Computed values

1. monoclinic K2HOCl in P21/m, no. 11, uniaxially strained by +2% along [001]: DFT-r2SCAN (remark: without LO-TO splitting) highest phonon wavenumber at q = 0 (without LO–TO splitting) 3774 1/cm
2. trigonal CsRb2Cl3 in P-3m1, no. 164: N12 (remark: without LO-TO splitting) highest phonon wavenumber at q = 0 (without LO–TO splitting) 152 1/cm
3. rhombohedral ZrPtSi2 in R-3m, no. 166: PET-OMat-S (machine-learned potential) (remark: without LO-TO splitting) highest phonon wavenumber at q = 0 (without LO–TO splitting) 333 1/cm
4. Mg4ZnSe5 in R3m: SevenNet-l3i5 (machine-learned potential) (remark: without LO-TO splitting) highest phonon wavenumber at q = 0 (without LO–TO splitting) 309 1/cm
5. tetragonal RhCu4 in I4/mmm, no. 139: DFT-PBEsol (remark: without LO-TO splitting) highest phonon wavenumber at q = 0 (without LO–TO splitting) 253 1/cm
6. tetragonal RhPdZnAl in P4mm, no. 99, P = 12 GPa: DFT-PBEsol (remark: without LO-TO splitting) highest phonon wavenumber at q = 0 (without LO–TO splitting) 364 1/cm
7. spinel CdGa2O4 in Fd-3m, no. 227: DFT-r2SCAN (remark: without LO-TO splitting) highest phonon wavenumber at q = 0 (without LO–TO splitting) 720 1/cm
8. trigonal Al2P in P-3m1, no. 164: DFT-HSE06 (remark: without LO-TO splitting) highest phonon wavenumber at q = 0 (without LO–TO splitting) 376 1/cm
9. Ni2CuIn in I-4m2: DFT-PBEsol (remark: without LO-TO splitting) highest phonon wavenumber at q = 0 (without LO–TO splitting) 245 1/cm
10. TiPdNiGa in F-43m: DFT (LDA) (remark: without LO-TO splitting) highest phonon wavenumber at q = 0 (without LO–TO splitting) 233 1/cm
11. chalcopyrite CdGeP2 in I-42d, no. 122, uniaxially strained by -1.5% along [001]: optB88-vdW (remark: without LO-TO splitting) highest phonon wavenumber at q = 0 (without LO–TO splitting) 357 1/cm
12. Sr4SSe3 in P4/mmm: DFT-PBEsol (remark: without LO-TO splitting) highest phonon wavenumber at q = 0 (without LO–TO splitting) 221 1/cm
13. orthorhombic Ti4N3 in Cmmm, no. 65, ε = -2.25% along [010], all other strain components zero: MACE-MPA-0 (machine-learned potential) (remark: without LO-TO splitting) highest phonon wavenumber at q = 0 (without LO–TO splitting) 621 1/cm
14. tetragonal ordered Sr0.75Ca0.25Cl2 in I4/mmm, no. 139: HSE12s (remark: without LO-TO splitting) highest phonon wavenumber at q = 0 (without LO–TO splitting) 215 1/cm
15. tetragonal IrWO5 in I4mm, no. 107: PET-OMat-S (machine-learned potential) (remark: without LO-TO splitting) highest phonon wavenumber at q = 0 (without LO–TO splitting) 941 1/cm
16. trigonal Y2LuAuZn2 in P-3m1, no. 164: PET-OMat-S (machine-learned potential) (remark: without LO-TO splitting) highest phonon wavenumber at q = 0 (without LO–TO splitting) 167 1/cm